Crystal & Space group & System & Theory & Remark & Result \\
\hline
L12 Pt$_3$Sn & - & Al$_{\mathrm{Sn}}$, 1-in-8 replacement & r²SCAN+SOC & - & average DOS within approximately ±0.4 eV of the Fermi level 0.349 states/eV per atom \\
BaCaCdSb$_2$(100) surface & Cmc2$_1$, No. 36 & film thickness 9.4 Å & r²SCAN+D3(BJ)-ATM & - & E$_{vac}$ − E$_{VBM}$ 3.88 eV \\
SrLaBiZrO6 & R3 & - & SevenNet-l3i5 (machine-learned potential) & - & mean atomic volume 16.4 A^3/atom \\
Rh2ZnB & Cmcm & (110) surface, 8.4 Å film & GGA-PBEsol & - & surface energy 2.34 J/m2 \\
LaNiSiN(100) surface & P4/nmm, No. 129 & film thickness 7.6 Å & BEEF-vdW & - & average DOS within approximately ±0.2 eV of the Fermi level 0.590 states/eV per atom \\
BaLaAuTe$_3$ & Cmcm, No. 63 & Mn$_{\mathrm{Au}}$, 1-in-6 replacement & MACE-MPA-0 (machine-learned potential) & - & ΔE$_{sub}$ 0.29 eV \\
Na$_4$NpO$_5$ & I4/m, No. 87 & V$_{\mathrm{O}}$ (q = 0) (5-fold site), 30 atoms/cell & r²SCAN & - & cell spin magnetic moment 5 μB; maximum spin magnetic moment on a single atom 2.171 μB \\
Ti5Rh3 & P4/mmm & Hf substituting for Ti (site 1 of 3), 1 in 20 & HSE & - & average DOS within approximately ±0.4 eV of the Fermi level 0.485 states/eV per atom \\
Cd3ZnTe4 & Pmc21 & neutral Te vacancy (site 1 of 4), 32-atom cell, from the pure elements & vdW-DF3-opt1 & doubtful: it includes the strain energy of another functional's geometry & energy of formation 2.45 eV \\
BaMgO2 & P4/nmm & (100) surface, 11.8 Å film & GGA-PBEsol & - & surface energy 0.91 J/m2 \\
PdPtCo$_2$Ge$_2$ & P4mm, No. 99 & Co$_{\mathrm{Pd}}$ (q = 0), 24 atoms/cell & HSE & doubtful: the cells may be in different spin or electronic states, so their differences needn't come from the stated change & average DOS within approximately ±0.4 eV of the Fermi level 0.268 states/eV per atom; spin polarization near the Fermi level 2.34 %; cell spin magnetic moment 13.02 μB; maximum spin magnetic moment on a single atom 2.100 μB \\
Ga$_2$Al$_2$BP$_5$ & Cm, No. 8 & - & r²SCAN & - & mean atomic volume 18.4 A^3/atom \\
AgAl$_5$ & P3m1, No. 156 & Au$_{\mathrm{Ag}}$ (site 2 of 2), 1-in-8 replacement & GGA-PBEsol & - & average DOS within approximately ±0.4 eV of the Fermi level 0.375 states/eV per atom \\
SrNi$_2$F$_6$ & C2/m, No. 12 & - & r²SCAN+rVV10 & - & maximum spin magnetic moment on a single atom 1.757 μB \\
MgNiZn$_{11}$ & P-1, No. 2 & - & r²SCAN & doubtful: the k-mesh, or the interpolation on it, may be too coarse & average DOS within approximately ±0.4 eV of the Fermi level 0.275 states/eV per atom \\
LiO$_8$ & P-1, No. 2 & Be$_{\mathrm{Li}}$, 1-in-4 replacement & rVV10 & doubtful: a missing or small moment may come from starting with too little spin, or none & average DOS within approximately ±0.4 eV of the Fermi level 0.330 states/eV per atom \\